First-principles data

r2SCAN+D3(BJ) gives an atomically thin sheet of Ni2SnTe2 (bilayer, 180° twist, Te on top of Sn) a density of states within about 0.2 eV of the Fermi level of 0.586 states/eV per atom and a binding energy of the two layers of 0.560 J/m².

DFT (PBEsol) predicts that an atomically thin sheet of ordered Sn0.5Ge0.5Te (bilayer, 180° twist, Sn on top of Ge) has a density of states within about 0.2 eV of the Fermi level of 0.211 states/eV per atom.

r2SCAN+D4 gives an atomically thin sheet of InSb2Se (bilayer, 180° twist, Sb on top of Se) a density of states within about 0.2 eV of the Fermi level of 0.407 states/eV per atom.

DFT (r2SCAN) gives a sheet of TaS2 (two layers, parallel, S over S) a density of states within about 0.2 eV of the Fermi level of 0.769 states/eV per atom.

rVV10 predicts that an atomically thin sheet of nickel monotelluride (NiTe) (bilayer, one layer rotated by 180°, Te over deeper-lying Te) has a density of states within about 0.2 eV of the Fermi level of 0.869 states/eV per atom and a binding energy of the two layers of 0.696 J/m².

TM gives an atomically thin sheet of PSe2Ti2 (parallel-stacked bilayer, Se on top of Ti) a density of states within about 0.2 eV of the Fermi level of 0.395 states/eV per atom.

DFT-LDA predicts that an atomically thin sheet of MnSeTe (parallel-stacked bilayer, Se on top of Mn) has a density of states within about 0.2 eV of the Fermi level of 0.651 states/eV per atom, a spin polarisation near the Fermi level of -8.94 % and a largest spin moment on one atom of 2.877 μB.

SG4 gives an atomically thin sheet of BiHfTe (bilayer, 180° twist, Te on top of Bi) a density of states within about 0.2 eV of the Fermi level of 0.463 states/eV per atom.

MS-B86bl gives a sheet of Ni3GeTe2 (two layers, turned 180°, Te over Ge) a density of states within about 0.2 eV of the Fermi level of 0.528 states/eV per atom.

rev-vdW-DF2 gives an atomically thin sheet of CNbSe2Ta (bilayer, 180° twist, Se on top of C) a density of states within about 0.2 eV of the Fermi level of 0.224 states/eV per atom and a binding energy of the two layers of 0.391 J/m².

DFT (r2SCAN) gives an atomically thin sheet of PbSe2Sn (bilayer, 180° twist, Pb on top of Se) a density of states within about 0.2 eV of the Fermi level of 0.258 states/eV per atom.

vdW-DF predicts that an atomically thin sheet of AsNi2Se2 (bilayer, 180° twist, Se on top of Se) has a density of states within about 0.2 eV of the Fermi level of 0.538 states/eV per atom.